{"formula": "La3Ni2Ge2As", "sg": "R-3m", "xc": "r2SCAN meta-GGA", "mass density [g/cc]": 6.72, "crystal binding energy relative to isolated atoms [eV atom⁻¹]": 4.96, "N(EF) [per eV per atom]": 0.784}
{"formula": "orthorhombic Na₅AsS₄F₂", "sg": "Amm2, No. 38", "xc": "r2SCAN meta-GGA", "mass density [g/cc]": 2.42, "signed distance to the hull of all other phases (positive above) [meV atom⁻¹]": 38, "crystal binding energy relative to isolated atoms [eV atom⁻¹]": 3.38}
{"formula": "Mn3SeS2", "sg": "Immm", "xc": "r2SCAN+rVV10", "mass density [g/cc]": 4.76, "signed distance to the hull of all other phases (positive above) [meV atom⁻¹]": 27, "crystal binding energy relative to isolated atoms [eV atom⁻¹]": 4.23}
{"formula": "tetragonal Ba₃In₂O₆", "sg": "I4/mmm, No. 139", "xc": "r2SCAN meta-GGA", "mass density [g/cc]": 6.41, "signed distance to the hull of all other phases (positive above) [meV atom⁻¹]": -16, "crystal binding energy relative to isolated atoms [eV atom⁻¹]": 4.95}